DFT results

* rhombohedral Ge₃SeSn₂Te₄ (R3m): GGA-PBEsol (remark: doubtful) mh* (harmonic average over directions) 0.087 m_e
* monoclinic HgMg₂Te₄Zn (Pm): AM05 mh* (harmonic average over directions) 0.261 m_e, energy of mixing ΔE_mix (reference states: MgHgTe₂ and MgZnTe₂, both in space group Pmn21) 1.172 meV atom⁻¹
* trigonal H₆Mg₂Sr (P3̄1m): LAK (remark: doubtful) mh* (harmonic average over directions) 0.997 m_e
* Cs2SnCl4Br2 (I4/mmm): LDA (remark: doubtful) mh* (harmonic average over directions) 1.605 m_e
* trigonal Cl₆MgRbRh (P312): GGA-PBEsol (remark: doubtful) mh* (harmonic average over directions) 4.248 m_e
* monoclinic ordered W₀.₅Mo₀.₅S₂ (Pc), atomically thin sheet, 1 layer thick: LDA mh* (harmonic average over directions) 0.490 m_e
* InGa3S6 (P1): r²SCAN mh* (harmonic average over directions) 0.938 m_e, median energy of optical transitions 6.331 eV
* triclinic Lu₃O₁₂Sb₃Te (P1): rev-vdW-DF2 mh* (harmonic average over directions) 1.905 m_e, energy of mixing ΔE_mix (reference states: Sb₆TeO₁₂ and Lu₆TeO₁₂, both in space group R3̄) 30.08 meV atom⁻¹
* monoclinic scandium orthotantalate (P2/m): rVV10 (remark: doubtful) mh* (harmonic average over directions) 2.345 m_e
* orthorhombic CaH₄Pt (Immm): GGA-PBEsol mh* (harmonic average over directions) 0.447 m_e, G_Hill 19.83 GPa, modulus of elasticity (Hill average) 52.51 GPa, ν_VRH 0.324, longitudinal acoustic velocity (polycrystalline average) 3.457 km/s
* rhombohedral BiCs₃Te₃ (R3m): r2SCAN+rVV10 mh* (harmonic average over directions) 1.420 m_e
* kermesite (antimony oxysulfide) (P1̄), atomically thin sheet, 1 layer thick: rev-vdW-DF2 mh* (harmonic average over directions) 2.838 m_e
* rhombohedral S₃SnSr (R3̄): GGA-PBEsol mh* (harmonic average over directions) 1.286 m_e, G_Hill 18.07 GPa, modulus of elasticity (Hill average) 48.86 GPa, stiffness matrix element C11 92.78 GPa, stiffness matrix element C12 57.46 GPa
* ScSbSeTe2 (C2/m): rVV10 mh* (harmonic average over directions) 0.325 m_e, G_Hill 18.75 GPa, modulus of elasticity (Hill average) 46.90 GPa, ν_VRH 0.251
* Ge3S2I2 (C2/m), sheet, 2 layers: LDA (remark: doubtful) mh* (harmonic average over directions) 0.143 m_e
* monoclinic AsCs₂H₄O₈P (C2): vdW-DF2 (remark: doubtful) mh* (harmonic average over directions) 6.551 m_e
* 1T-HfSe2 (P-3m1), sheet, 1 layer: r2SCAN+D3(BJ) mh* (harmonic average over directions) 0.196 m_e
* rhombohedral C₂MnO₆ (R3̄): rVV10 (remark: doubtful) mh* (harmonic average over directions) 1.784 m_e
* rhombohedral At₂Cd (R3̄m), atomically thin sheet, 3 monolayers: rVV10 mh* (harmonic average over directions) 0.627 m_e
* Ba2LuScAu2Te6 (C2/m): optPBE-vdW mh* (harmonic average over directions) 0.278 m_e
* Ag4Al3GaTe8 (P1): r²SCAN mh* (harmonic average over directions) 0.771 m_e, energy of mixing ΔE_mix (reference states: AgGaTe₂ and AgAlTe₂, both in space group P21/c) 0.659 meV atom⁻¹
* orthorhombic Al₃As₃GaInSb₂ (C222): r²SCAN mh* (harmonic average over directions) 0.180 m_e, energy of mixing ΔE_mix (reference states: Ga₂Al₃As₃Sb₂ and In₂Al₃As₃Sb₂, both in space group I4̄m2) 0.183 meV atom⁻¹
* monoclinic GeMg₂O₆Si (P2₁/c): MS0 mh* (harmonic average over directions) 1.580 m_e
* monoclinic AcLaSe₄Tl₂ (P2/m): GGA-PBEsol mh* (harmonic average over directions) 0.302 m_e, G_Hill 19.86 GPa, modulus of elasticity (Hill average) 50.96 GPa, ν_VRH 0.283, longitudinal acoustic velocity (polycrystalline average) 3.038 km/s, shear sound speed (polycrystalline) 1.672 km/s